We ran GGA-PBEsol on the (100) surface of Ta4WC5 (space group C2/m) (13.5 Å film) and found that its surface energy per unit area is 3.49 J m⁻².
When a (010)-oriented surface of orthorhombic BiIn (space group Pmmn) (11.3 Å slab) is calculated with DFT-LDA (remark: doubtful: it includes the strain energy of another functional's geometry), the surface energy per unit area is 0.53 J m⁻².
We ran EAM (force field) on a (100)-oriented surface of monoclinic Ag$_2$Pt (space group P2/m) (13.9 Å slab) and found that its surface energy per unit area is 1.09 J m⁻².
We ran SevenNet-l3i5 (machine-learned potential) on a (11-20)-oriented surface of trigonal CoGePt (space group P3m1) (8.1 Å slab) and found that its surface energy per unit area is 1.10 J m⁻².
We ran HSEsol on a (001)-oriented surface of tetragonal GeMgY (space group I4/mmm) (22.7 Å slab) (remark: doubtful: it includes the strain energy of another functional's geometry) and found that its surface energy per unit area is 0.99 J m⁻².
We ran HSEsol on the (110) surface of Hf3Mn2Pd (space group P4/mmm) (9.0 Å film) (remark: doubtful: it includes the strain energy of another functional's geometry) and found that its surface energy per unit area is 1.16 J m⁻².
We ran r²SCAN on a (110)-oriented surface of CsCl-type AsNp (9.7 Å slab) (remark: doubtful: it includes the strain energy of another functional's geometry) and found that its surface energy per unit area is 0.65 J m⁻².
We ran r²SCAN on a (010)-oriented surface of orthorhombic PtSi$_2$Ti (space group Pmn2$_1$) (16.7 Å slab) and found that its surface energy per unit area is 1.61 J m⁻².